First-principles data

Within WC, La-site Ti in rhombohedral AlLaO3 [R-3c] (sublattice concentration 1/8) is found to have a net μ_spin per cell of 1 μ_B and a highest spin moment of any atom of 0.923 μ_B.
The (001) surface of TlHgCl3 [Pnma] (13.9 Å film) was studied in r2SCAN meta-GGA, where its surface energy σ equals 0.09 J/m2.
Within HSE06 hybrid DFT, CCaO3-IIIb(100) (8.7 Å slab) is found to have a calculated Eg (direct) of 5.968 eV.
CoRuScZr [P4mm] was studied in GGA-PBEsol (remark: doubtful), where its highest spin moment of any atom equals 0.282 μ_B.